r2SCAN meta-GGA predicts that a neutral antimony antisite on the arsenic site (site 2 of 2) in In<sub>6</sub>P<sub>2</sub>As<sub>3</sub>Sb (P-4m2, #115) (supercell size: 24 atoms, reference: pure elements) has a formation energy of 0.5 eV.

HSE06 hybrid DFT predicts that the (001) surface plane of TiCo (Cmcm, #63) (6.0 Å thick film) has a density of states within about 0.2 eV of the Fermi level of 0.462 states/eV per atom.

HISS gives the (110) surface plane of ScInZnSe<sub>3</sub> (Cmcm, #63) (7.5 Å thick film) a calculated band gap of 2.9 eV.

r2SCAN meta-GGA predicts that a neutral nickel antisite on the iridium site in IrCoNi<sub>2</sub>Al<sub>4</sub> (R-3m, #166) (32 atoms/cell) has a largest shift of a host atom of 0.055 Å.

HSE12s predicts that Ag<sub>9</sub>In<sub>2</sub>Bi (P4/mmm, #123) has a density of states within about 0.4 eV of the Fermi level of 0.249 states/eV per atom.

r2SCAN meta-GGA gives germanium at the phosphorus position in GaAl<sub>5</sub>PAs<sub>5</sub> (Pmm2, #25) (on 1 of 4 sublattice sites) a lattice constant a of 4.003 Å, a lattice constant b of 3.984 Å, a lattice constant c of 17.00 Å, a mean distance from the doped site to its 4 nearest neighbours of 2.454 Å and a change in volume per atom of 0.656 %.

HSEsol predicts that NbPtS2Se2 (Pm) has a density of states within about 0.2 eV of the Fermi level of 0.373 states/eV per atom.

MACE-MPA-0+D3(BJ) (machine-learned potential) predicts that a neutral vacant sulfur site in barium hafnium sulfide (R-3c, #167) (supercell size: 30 atoms, reference: pure elements) has a formation energy of 3.0 eV.